First-principles data

With HSE06 hybrid DFT, we obtain for VTa2NbC4 [R3m] (remark: doubtful: it includes the strain energy of another functional's geometry) a formation energy of -0.65 eV/atom.
Calculations on FrNa2Li2CuP2 [C2/m] with PET-MAD-S 1.6 (machine-learned potential) yield a formation energy of -0.47 eV/atom.
Calculations on In6Ga2PNAs6 [P1] with r2SCAN meta-GGA yield a formation energy of -0.29 eV/atom.
With r2SCAN meta-GGA, we obtain for In3GaP2Sb2 [Amm2] a formation energy of -0.24 eV/atom.
With r2SCAN meta-GGA, we obtain for Bi4SSeTe4 [Cm] (remark: doubtful: it includes the strain energy of another functional's geometry) a formation energy of -0.29 eV/atom.
With optB88-vdW, we obtain for BaZnSe2 [P42/m] a formation energy of -1.38 eV/atom.
With HSE06+D3(BJ), we obtain for a nanosheet of Mo5S7SeTe2 [Cm] (1L) (remark: doubtful: it includes the strain energy of another functional's geometry) a formation energy of -0.72 eV/atom.
Calculations on Ru2AgCu3 [Amm2] with SevenNet-0 (machine-learned potential) yield a formation energy of 0.41 eV/atom.
With PET-OMAD-S (machine-learned potential), we obtain for Ba2TeH2 [I4/mmm] a formation energy of -1.04 eV/atom.
Calculations on Os3Pd4 [C2/m] with r2SCAN+SOC (remark: doubtful: it includes the strain energy of another functional's geometry) yield a formation energy of 0.21 eV/atom.
With DFT (PBEsol), we obtain for Ba2CrO3F [P4/nmm] a formation energy of -2.75 eV/atom.
With OFR2, we obtain for SrRh2As2 [P21/c] (remark: doubtful: it includes the strain energy of another functional's geometry) a formation energy of -0.82 eV/atom.
With r2SCAN meta-GGA, we obtain for NbVMo2F12 [I4/mmm] (remark: not the ground state) a formation energy of -2.86 eV/atom.
Calculations on Ir4Pt5 [I4/mmm] with r2SCAN+SOC (remark: doubtful: it includes the strain energy of another functional's geometry) yield a formation energy of 0.08 eV/atom.
Calculations on TaMnFeSn [F-43m] with r2SCAN+rVV10 yield a formation energy of 0.02 eV/atom.
With DFT (PBEsol), we obtain for Cu3AgZn2Zr2Se8 [C2] a formation energy of -0.58 eV/atom.
With MACE-MPA-0 (machine-learned potential), we obtain for Ca2LaYGa4Si2Ge2 [C2/m] a formation energy of -0.58 eV/atom.
With AM05, we obtain for Sc2AsO [R-3m] a formation energy of -2.04 eV/atom.
With SevenNet-0 (machine-learned potential), we obtain for Ti9InGa2N3 [P-3m1] a formation energy of -1.03 eV/atom.
Calculations on MgAuAg3 [Cmcm] with PBEsol+D3(BJ) (remark: doubtful: it includes the strain energy of another functional's geometry) yield a formation energy of -0.21 eV/atom.
Calculations on CaIn2 [P63/mmc] with PET-MAD-S 1.6 (machine-learned potential) yield a formation energy of -0.58 eV/atom.
With r2SCAN meta-GGA, we obtain for SrCa3Zn2 [P4mm] a formation energy of -0.15 eV/atom.
With r2SCAN meta-GGA, we obtain for CaPt3Si [I4mm] a formation energy of -1.02 eV/atom.
Calculations on Sc10Sb5As3Se2 [Pm] with PET-OMAD-S (machine-learned potential) yield a formation energy of -1.27 eV/atom.
With r2SCAN+D3(BJ), we obtain for Zn4TeSe3 [R-3m] a formation energy of -0.62 eV/atom.
With r2SCAN meta-GGA, we obtain for FeCo5Pd [R3m] (remark: doubtful: it includes the strain energy of another functional's geometry) a formation energy of 0.06 eV/atom.
Calculations on B4P3As [P3m1] with PET-MAD-S 1.6+D3(BJ) (machine-learned potential) yield a formation energy of -0.38 eV/atom.
Calculations on Cu4Sn3Pb5 [P-43m] with HSE06 hybrid DFT yield a formation energy of 0.12 eV/atom.
With DFT (PBEsol), we obtain for NaZr3O6 [Cm] a formation energy of -3.10 eV/atom.
Calculations on Rb2GeClBr3 [Immm] with rMS-RPBEl (remark: doubtful: it includes the strain energy of another functional's geometry) yield a formation energy of -1.30 eV/atom.
Calculations on Ca3ScTi2O9 [P-3m1] with rMS-RPBEl yield a formation energy of -2.85 eV/atom.
With r2SCAN meta-GGA, we obtain for Mg3ZnHf4N8 [C2] a formation energy of -1.46 eV/atom.